Calculated properties

| crystal | space group | case | theory | result |
|---|---|---|---|---|
| GaCl2I | P-1 | - | HSE06+D3 | first-shell Ga bond distance (max.) 2.136 Å |
| V3Zn6Al2Ga | C2/m | at 2 GPa | r2SCAN | first-shell Ga bond distance (max.) 2.700 Å; change in cell volume -1.443 % |
| Al3GaO4 | P1 | -2.4% uniaxial strain along [001] | r2SCAN | first-shell Ga bond distance (max.) 1.942 Å; average transverse strain 0.796 % |
| CaAuInGa | C2/m | at 4.5 GPa | r2SCAN | first-shell Ga bond distance (max.) 3.012 Å; change in cell volume -5.523 % |
| Ba2Au4ZnGaIn2 | C222 | +2% biaxial strain in the (001) plane | r2SCAN | first-shell Ga bond distance (max.) 2.743 Å; perpendicular strain ε_⊥ along the (001) normal -3.152 % |
| In3GaP3As | Amm2 | +3% biaxial strain in the (001) plane | HSE06 | first-shell Ga bond distance (max.) 2.531 Å; perpendicular strain ε_⊥ along the (001) normal -3.114 % |
| Li2Ga | Cmcm | -2% uniaxial strain along [010] | r2SCAN | first-shell Ga bond distance (max.) 3.139 Å; average transverse strain 0.387 % |
| La4AlGa3 | Cm | -2% biaxial strain in the (001) plane | r2SCAN | first-shell Ga bond distance (max.) 2.600 Å; perpendicular strain ε_⊥ along the (001) normal 1.689 % |
| Ca3AlGa2Si2NbO14 | C2 | +0.5% uniaxial strain along [100] | r2SCAN | first-shell Ga bond distance (max.) 1.860 Å; average transverse strain -0.144 % |
| InGa3NP2As | Pmm2 | - | r2SCAN | first-shell Ga bond distance (max.) 2.414 Å |
| ScGaAl2N4 | Cmmm | at 12 GPa | r2SCAN | first-shell Ga bond distance (max.) 2.048 Å; change in cell volume -4.309 % |
| In2Ga2S3Se | Cm | +1% biaxial strain in the (100) plane | r2SCAN+D3(BJ) | first-shell Ga bond distance (max.) 2.620 Å; perpendicular strain ε_⊥ along the (100) normal -0.637 % |
| BaAlGaSe4 | Ama2 | -3% uniaxial strain along [001] | r2SCAN | first-shell Ga bond distance (max.) 2.435 Å; average transverse strain 0.812 % |
| GaAl3N4 | Cm | -1.5% biaxial strain in the (001) plane | r2SCAN | first-shell Ga bond distance (max.) 1.942 Å; perpendicular strain ε_⊥ along the (001) normal 1.005 % |
| Al2GaB2P5 | Cm | +1.5% uniaxial strain along [010] | HSE06 | first-shell Ga bond distance (max.) 2.350 Å; average transverse strain -0.243 % |
| ordered Mn2Ga0.5Al0.5 | Cmmm | -3.6% biaxial strain in the (001) plane | r2SCAN | first-shell Ga bond distance (max.) 2.761 Å; perpendicular strain ε_⊥ along the (001) normal 2.344 % |